Computed values

tetragonal intermetallic ThAl2 [I41/amd, tetragonal] / r²SCAN / calculated band gap: 0.00 eV
triclinic AsKSe2 [P-1, triclinic] / DD-r2SCANH with spin-orbit coupling / calculated band gap: 2.27 eV
PbFCl-type ClFSr / HSE06 / calculated band gap: 7.34 eV
LiFeS2 [I-42d] / HSE06 / calculated band gap: 2.55 eV
orthorhombic As4K2Mg3Si [C222, orthorhombic] / HSE06 / calculated band gap: 1.59 eV
monoclinic AlCsS4Si [C2, monoclinic] / HSE06 / calculated band gap: 4.62 eV
rhombohedral Br2Ge2H4O [R3m, rhombohedral], start: r²SCAN / GW (G₀W₀@r2SCAN) / calculated band gap: 1.38 eV
Na2HgGeO4 [I-4] / HSE06 / calculated band gap: 2.95 eV